Ru(Me-amd) adsorbed on Ru(10-11), Me-amd: N,N'-dimethylacetamidinate / rev-vdW-DF2 / nearest-neighbor distance from adsorbate Ru to surface Ru: 2.38 angstrom / smallest bond length between N of the adsorbate and Ru of the surface: 2.09 angstrom / smallest bond length between C of the adsorbate and Ru of the surface: 2.12 angstrom / Ru-N bond length of the adsorbed species: 2.08 angstrom / d_max(C-N) within the adsorbate: 1.48 angstrom / d_C–C of the adsorbed species: 1.51 angstrom